DFT results

- YAl2InN4 (#10): DFT-PBEsol average volume per atom 10.8 Å³ per atom
- LaTaO4 (lanthanum tantalate) (#115): DFT (r2SCAN) (remark: doubtful: it includes the strain energy of another functional's geometry) enthalpy of formation -3.20 eV per atom
- La2NiO4 (#69), +2.4% biaxial (110) strain at constant perpendicular cell length: DFT-PBEsol maximum local spin moment 1.185 Bohr magnetons, strain energy per atom 15.81 meV/atom, mean biaxial stress (tension positive) 8.000 GPa [observed: unstrained La2NiO4 (phase not stated): ordered moment 1.68 μB (for Ni, neutron diffraction)]
- ordered Hf0.4Ti0.6N (#166), uniaxially strained by +1.6% along [0001]: DFT-PBEsol average volume per atom 10.2 Å³ per atom
- YSc2Ga2N5 (R3m), on the lattice of YSc2In2N5: DFT-PBE calculated E_g 1.13 eV
- TiSi3O8 (#156): AM05 calculated E_g 4.26 eV
- PbZrO2Se (#99), (100)-plane biaxial strain: +1%: DFT-PBE average volume per atom 20.3 Å³ per atom
- HfTi2TaN4 (#156), +5.4% [0001]/[1-100] shear strain: DFT-PBE density of electronic states g(E) within roughly 0.4 eV on either side of the Fermi level 0.374 states/eV per atom, strain energy per atom 9.711 meV/atom, shearing stress 5.454 GPa
- Cs2AgYF6 (#225): DFT (LDA) (remark: doubtful) hole effective mass (harmonic mean over directions) 2.162 m_e
- wurtzite MgTe (P63mc): DFT-PBEsol min. optical phonon freq. at Γ (imag. as negative) 36.35 1/cm, average high-frequency dielectric constant 5.574, static refractive index n(0) averaged over directions 2.361, extraordinary minus ordinary refractive index 0.028
- GaB2N2P (#38): rVV10 average volume per atom 13.5 Å³ per atom
- BSb (boron antimonide), two-dimensional crystal: HSE06@PBE calculated E_g 0.55 eV
- CoCu (Cmme): LAK net magnetization 0.94 Bohr magnetons per atom
- Zn4SSeTe2 (Pm): PBE+D3(BJ) average volume per atom 24.8 Å³ per atom
- HfPdS4 (#10): r2SCAN+rVV10 average volume per atom 20.5 Å³ per atom
- β-cristobalite silica (#122), +1.5% biaxial (001) strain at constant perpendicular cell length: DFT-PBE strain energy per atom 0.508 meV/atom, mean biaxial stress (tension positive) 0.691 GPa
- PbZnSe2 (#156): DFT-PBE a-axis length 4.139 angstrom, lattice parameter c 8.323 angstrom, mass density 5.790 g/cm³, mean nearest-neighbor separation 2.611 angstrom, minimum first-shell distance around Zn 2.485 angstrom, distance from zinc to the furthest atom in its first coordination sphere 2.622 angstrom
- ordered Mg0.5Zn0.5S0.5Se0.5 (#156): vdW-DF-cx enthalpy of formation -1.09 eV per atom
- ordered W0.125Mo0.875 (#10): DFT-PBE density of electronic states g(E) within roughly 0.2 eV on either side of the Fermi level 0.637 states/eV per atom
- ordered Ba0.5Ca0.5TiO3 (#6): PET-OMat-S (machine-learned potential) average volume per atom 12.8 Å³ per atom
- MgCr4O8 (R-3m): MACE-MPA-0 (machine-learned potential) average volume per atom 11.2 Å³ per atom
- Ta2PdS6 (#12), +3.38% [010]/[001] shear strain: PBE+D3(BJ) density of electronic states g(E) within roughly 0.2 eV on either side of the Fermi level 0.138 states/eV per atom, strain energy per atom 2.125 meV/atom, shearing stress 1.075 GPa
- SnSiO4 (Cmmm): CHGNet 0.3.0 (machine-learned potential) shear modulus (VRH average) 84.70 GPa, Hill Young's modulus E_H 224.3 GPa, ν (Hill average) 0.324, polycrystalline longitudinal sound velocity 7.528 km/s, transverse wave speed c_T in a polycrystalline solid 3.839 km/s, Debye temperature from elastic constants 591.5 K
- Cs3ScBr6 (Fm-3m): DFT-PBEsol calculated E_g 3.37 eV